Calculated properties

crystal; space group; method; remark; electron effective mass [m_e]
monoclinic InTlBa2Sb2; Cm, monoclinic; DFT (PBEsol); doubtful; 0.44
cubic RhScLiSb; F-43m, cubic; mBEEF; -; 0.46
monoclinic ordered CdS0.8Se0.2; Cm, monoclinic; DFT (PBEsol); -; 0.10
orthorhombic GaLiSi2O6; C222, orthorhombic; DFT (PBEsol); -; 0.53
trigonal ZnHgMgSe3; P3m1, trigonal; mTASK; -; 0.15
tetragonal PtCa3O4; I4/mmm, tetragonal; DFT (LDA); -; 0.83
tetragonal InAg2BSe4; I-4, tetragonal; DFT (PBEsol); -; 0.07
trigonal ordered Mg0.25Hg0.25Zn0.5Te; P3m1, trigonal; DFT (r2SCAN); -; 0.09